Compound & Case & Method & Remark & Result \\
\hline
indium zinc oxide (amorphous, 1 In per 1 Zn) & In atom (bonded to 6 O at 2.12 to 2.26 Å), non-defective cell, melt-quench realization 6 & HSE06 on r2SCAN geometries & such values missed their lab check, which had only other elements; a learned potential made the glass & quadrupole coupling C_Q of ¹¹⁵In -66 MHz \\
In2O3 in the amorphous state & In atom (bonded to 6 O; 3.53 Å from the defect) at an O vacancy (charge 0; the missing O was bonded to 4 In; nearest metals In at 2.0 Å, In at 2.2 Å, In at 2.5 Å, In at 2.5 Å and In at 3.4 Å) & HSE06 on r2SCAN geometries & such values missed their lab check, which had only other elements; a learned potential made the glass; it may ionize in a larger cell & quadrupole coupling C_Q of ¹¹⁵In -207 MHz \\
In-Ga-Zn oxide (amorphous, 3:2:1 metal atomic ratio) & In atom (with a share of the trapped electrons; neighbours O at 2.14, 2.26, 2.27 and 2.34 Å; nearest metal In at 3.00 Å; 4.72 Å from the defect) at interstitial H (charge -1; as a hydroxyl; nearest metals In at 2.4 Å, Zn at 2.4 Å, In at 2.5 Å, Ga at 2.6 Å and In at 3.1 Å) & DFT-r2SCAN & such values missed their lab check, which had only other elements; a learned potential made the glass; metals trap two of the electrons, and in HSE06 such forms are almost never as stable as charge +1 & quadrupole coupling C_Q of ¹¹⁵In 278 MHz; field-gradient asymmetry η 0.58 \\
In-Ga-Zn oxide (amorphous, 2:3:1 metal atomic ratio) & In atom (bonded to 5 O; to 6 O without the defect; 2.02 Å from the defect) at an O vacancy (charge +2; the missing O was bonded to 1 In, 2 Ga and 1 Zn; nearest metals In at 2.0 Å, Ga at 2.0 Å, Zn at 2.2 Å, Ga at 2.4 Å and Ga at 3.4 Å) & HSE06 on r2SCAN geometries & such values missed their lab check, which had only other elements; a learned potential made the glass; includes a lasting rearrangement of the glass; the sign means little, as η is near 1 & quadrupole coupling C_Q of ¹¹⁵In 121 MHz \\